According to GGA-PBEsol, rock-salt calcium telluride (Fm-3m) has an ε<sub>s</sub> of 12.4.
In experiments on BaF2 (Fm-3m), the static permittivity is 7.32. At the GGA-PBEsol level, orthorhombic barium fluoride (Pnma) shows an ε<sub>s</sub> of 12.2.
Experimentally, unstrained Si3N4 (β, P63/m) has a static permittivity of 7.9 (ceramic, 298 K). At the GGA-PBEsol level, beta-silicon nitride (-2.4% biaxial strain in the (0001) plane) shows an ε<sub>s</sub> of 8.3.
As measured, HfO2 (phase not stated) has a static permittivity of 25 (298 K). According to GGA-PBEsol, t-hafnium oxide (remark: doubtful) has an ε<sub>s</sub> of 61.5.
According to GGA-PBEsol, trirutile magnesium antimonate (remark: doubtful) has an ε<sub>s</sub> of 10.7.
In experiments on unstrained La2O3 (hexagonal, P-3m1), the static permittivity is 30. At the r²SCAN level, hexagonal La2O3 (P-3m1) (+3% biaxial strain in the (0001) plane) shows an ε<sub>s</sub> of 31.4.
According to GGA-PBE, tetragonal GaAlP<sub>2</sub> (P-4m2) has an ε<sub>s</sub> of 11.7.
In experiments on unstrained MgS (rock salt, Fm-3m), the static permittivity is 11. At the GGA-PBEsol level, rock-salt MgS (Fm-3m) (+2.25% biaxial strain in the (111) plane) shows an ε<sub>s</sub> of 16.5.